Calculated properties

## amorphous InGaZnO4, In atom (neighbours O at 2.05, 2.15, 2.16, 2.21 and 2.39 Å; nearest metal Zn at 2.93 Å; 2.14 Å from the defect) at an O vacancy (charge +1; the missing O was bonded to 3 In and 1 Ga; nearest metals In at 2.0 Å, In at 2.1 Å, In at 2.4 Å, Ga at 2.4 Å and Ga at 2.9 Å)
HSE06 on r2SCAN geometries results
remark: a learned potential made the glass; this form is never the stable one in HSE06
atomic s spin population ρ_s in the PAW sphere: 0.015 electrons
spin-up minus spin-down p occupancy of the atom's PAW sphere: 0.015 electrons
d-projected spin population within the atomic PAW sphere: 0.009 electrons